When Cu3Ga4AlO12 in R3 is calculated with r²SCAN, the atomic volume is 9.4 Å^3/atom.
When ScSnS2Br in Pnma is calculated with GGA-PBE, the mass per unit volume is 3.82 g/cm^3, the energy relative to competing phases is 10 meV per atom and the cohesive energy is 4.25 eV per atom.
We ran GGA-PBEsol on orthorhombic Cs2Mo3AsS2 in Amm2 and found that its mass per unit volume is 5.63 g/cm^3 and its N(EF) is 0.14 per eV per atom.
When rhombohedral CaY2HfO6 (calcium yttrium hafnium oxide) in R3 is calculated with HSE, the computed E_gap is 6.29 eV.